CaAl2Te4 (Cccm) / HSE06 / calculated minimum direct band gap: 2.27 eV / calculated band gap including spin-orbit coupling: 1.94 eV / calculated E$_g$^dir (with SOC): 2.19 eV
trigonal CaYIO$_6$ (P-31c) / HSE06 / calculated minimum direct band gap: 4.71 eV / calculated band gap including spin-orbit coupling: 4.67 eV / calculated E$_g$^dir (with SOC): 4.71 eV
tetragonal BeCdSn$_2$As$_4$ (beryllium cadmium tin arsenide) (I-4) / HSE06 / calculated minimum direct band gap: 0.84 eV / calculated band gap including spin-orbit coupling: 0.72 eV / calculated E$_g$^dir (with SOC): 0.72 eV
rhombohedral Li$_2$TiV$_3$O$_8$ (lithium titanium vanadium oxide) (R-3m) / HSE06 / calculated minimum direct band gap: 0.65 eV
monoclinic K$_3$LiU$_2$Se$_6$ (potassium lithium uranium selenide) (C2/m) / HSE06 / calculated minimum direct band gap: 2.13 eV
triclinic Ba$_2$BiIrO$_6$ (barium bismuth iridium oxide) (P-1) / GW (G0W0 from HSE06) / calculated minimum direct band gap: 1.50 eV / QP renormalization factor Z$_{VBM}$: 0.74 / Z(CBM): 0.75
triclinic C$_{14}$H$_{15}$N$_3$S (P-1) / HSE06 / calculated minimum direct band gap: 3.62 eV / calculated band gap including spin-orbit coupling: 3.55 eV
K2MnNp2Se6 (C2/m) / r2SCAN+rVV10 / calculated minimum direct band gap: 0.88 eV / calculated band gap including spin-orbit coupling: 0.82 eV
triclinic C$_{12}$H$_{12}$N$_2$O$_8$U (P-1) / HSE06 / calculated minimum direct band gap: 4.01 eV / calculated band gap including spin-orbit coupling: 3.82 eV / calculated E$_g$^dir (with SOC): 3.82 eV
triclinic C$_{16}$H$_8$Cl$_2$N$_6$NiO$_4$ (P-1) / r2SCAN+rVV10 / calculated minimum direct band gap: 0.93 eV
RbK₂GaAs₂ (Ibam) / r2SCAN+rVV10 / calculated minimum direct band gap: 0.72 eV
triclinic RuW$_2$Te$_4$ (ruthenium tungsten telluride) (P1) / HSE06 / calculated minimum direct band gap: 0.79 eV / calculated band gap including spin-orbit coupling: 0.32 eV / calculated E$_g$^dir (with SOC): 0.58 eV
orthorhombic RbNa$_2$GaP$_2$ (rubidium sodium gallium phosphide) (Ibam) / r2SCAN+rVV10 / calculated minimum direct band gap: 1.31 eV
trigonal calcium tantalum gallium silicate (P321) / HSE06 / calculated minimum direct band gap: 5.99 eV / calculated band gap including spin-orbit coupling: 5.87 eV / calculated E$_g$^dir (with SOC): 5.97 eV
monoclinic La$_2$MgMoO$_6$ (lanthanum magnesium molybdenum oxide) (P2$_1$/c) / HSE06 / calculated minimum direct band gap: 1.90 eV
Sr2FeGe2O7 (P21212) / HSE06 / calculated minimum direct band gap: 2.05 eV
cubic Rb$_2$NaLuI$_6$ (rubidium sodium lutetium iodide) (Fm-3m) / HSE06 / calculated minimum direct band gap: 4.41 eV / calculated band gap including spin-orbit coupling: 4.15 eV / calculated E$_g$^dir (with SOC): 4.15 eV
orthorhombic KBaPS$_4$ (Pnma) / HSE06 / calculated minimum direct band gap: 3.31 eV / calculated band gap including spin-orbit coupling: 3.30 eV
orthorhombic KNa$_2$MgH$_5$ (potassium sodium magnesium hydride) (Immm) / HSE06 / calculated minimum direct band gap: 4.48 eV / calculated band gap including spin-orbit coupling: 3.92 eV
monoclinic ordered In$_{0.75}$Ga$_{0.25}$N (Cm) / HSE06 / calculated minimum direct band gap: 1.01 eV / calculated band gap including spin-orbit coupling: 1.01 eV
Rb5H4At (C2/m) / HSE06 / calculated minimum direct band gap: 3.91 eV / calculated band gap including spin-orbit coupling: 3.62 eV / calculated E$_g$^dir (with SOC): 3.70 eV
monoclinic NaMg(SO$_4$)F·2H$_2$O (P2$_1$/m) / HSE06 / calculated minimum direct band gap: 7.30 eV / calculated band gap including spin-orbit coupling: 7.20 eV
monoclinic C$_6$H$_6$ClNO$_2$ (P2$_1$/m) / HSE06 / calculated minimum direct band gap: 3.72 eV / calculated band gap including spin-orbit coupling: 3.68 eV
YIn2CrS6 (R3) / HSE06 / calculated minimum direct band gap: 2.64 eV